Computed values

BaMgTe2 (space group Pnma), Ba-on-Mg antisite defect (Ba(Mg)), Δμ at the growth limit of lowest defect ΔH_f | r²SCAN+rVV10 with HSE06 band edges | formation energy with Fermi level in mid gap: 1.27 eV
MgHf2O5 (space group Cmcm), H interstitial defect (H(i)), Δμ at the growth limit of lowest defect ΔH_f | r²SCAN with HSE06 band edges | formation energy with Fermi level in mid gap: 0.92 eV
Na2PtSe2 (space group Cmc21), As on Se's site, site 4a at 0 0.22 0.5, in the growth that favours it most | r²SCAN with HSE06 band edges (remark: further charges may be stable) | formation energy with Fermi level in mid gap: 1.17 eV
antifluorite Mg2Sn, In dopant on a Sn site (In(Sn)), Δμ at the growth limit of lowest defect ΔH_f | r²SCAN with HSE06 band edges (remark: further charges may be stable) | formation energy with Fermi level in mid gap: 0.27 eV
MgHg2S3 (space group Imm2), S self-interstitial (S(i)), Δμ at the growth limit of lowest defect ΔH_f | r²SCAN+rVV10 with HSE06 band edges | formation energy with Fermi level in mid gap: 1.11 eV
SrZr4(AsO4)6 (space group R-3), As on Zr's site, site 6c at 0 0 0.36, in the growth that favours it most | r²SCAN with HSE06 band edges (remark: further charges may be stable) | formation energy with Fermi level in mid gap: 1.61 eV
IrSbP (space group P21/c), S dopant on a P site (S(P)), Δμ at the growth limit of lowest defect ΔH_f | r²SCAN with HSE06 band edges (remark: further charges may be stable) | formation energy with Fermi level in mid gap: 0.81 eV
10H-SiC (space group P3m1), H interstitial defect (H(i)), Δμ at the growth limit of lowest defect ΔH_f | r²SCAN with HSE06 band edges | formation energy with Fermi level in mid gap: 2.73 eV